formula & symmetry & system & theory & remark & result & observed \\
\hline
brookite TiO2 & Pbca & -1.5% biaxial strain in the (001) plane & PBEsol & - & mean electron mass 1.22 m_e & unstrained TiO2 (anatase, I41/amd): electron mass 1 m_e (single crystal) \\
Hf2FePb & Cmcm & - & MACE-MPA-0 (machine-learned potential) & without LO-TO splitting & top optical phonon 154 cm-1 & - \\
Co$_5$Al & P$\bar{6}$2m & biaxial ε$_∥$ = +2%, (0001) plane & EAM (force field) & - & energy relative to the unstrained cell 9.142 meV/atom; mean in-plane stress, positive in tension 6.346 GPa & - \\
RbCrSe$_2$ & R$\bar{3}$m & moments aligned ↑↑↓↓ & HSEsol & - & calculated band gap 1.94 eV & - \\
Cr$_3$Te$_4$ & R$\bar{3}$ & - & r²SCAN & - & energy of formation -0.06 eV/atom & - \\
PuIn$_2$ & Fd$\bar{3}$m & - & PBEsol & - & lowest optical phonon at the zone centre (negative if imaginary) 41.79 cm⁻¹ & - \\
NaMg$_2$InSe$_4$ & Ama2 & - & r²SCAN & - & volume 28.1 Å³/atom & - \\
GaBPAs & R3m & - & HSE06 & - & calculated smallest direct gap 1.100 eV & - \\
HfTi2Pt4Sb4 & Ama2 & - & OFR2 & doubtful: it includes the strain energy of another functional's geometry & energy relative to the I-42m order -2.949 meV/atom & - \\
Hg$_2$NCl & P6$_3$/mmc & - & PBEsol & - & elastic Debye temperature 133.6 K & - \\
K$_2$CuAuCl$_6$ & I4/mmm & - & rSCAN & - & calculated smallest direct gap 0.281 eV & - \\
Ti$_2$WAl$_2$ & C2/m & biaxial ε$_∥$ = -2.4%, (001) plane & PBEsol+DMFT & - & largest lasting moment of a d shell in the paramagnet 0.092 μB; largest instantaneous moment of a d shell 1.630 μB; mass enhancement of the quasiparticles 1.129 & - \\
Sc$_3$CoGa$_3$Ge$_2$ & P$\bar{6}$2m & uniaxial strain ε = +0.75% along [1$\bar{1}$00] & PET-MAD-S 1.6 (machine-learned potential) & - & energy relative to the unstrained cell 0.365 meV/atom; uniaxial stress, positive in tension 1.014 GPa & - \\
In$_7$Bi$_2$ & P$\bar{3}$1m & - & r²SCAN & - & lattice constant a 5.961 Å; lattice constant c 8.171 Å; density 8.069 g/cm³; mean distance to the nearest neighbour 3.329 Å & - \\
Ca8Zn6AlCd & Cmmm & - & r²SCAN & - & volume 25.1 Å³/atom & - \\
K$_2$LiAg$_3$V$_2$O$_8$ & P$\bar{4}$ & biaxial ε$_∥$ = -2%, (001) plane & PBEsol & - & mean electron mass 0.82 m_e & - \\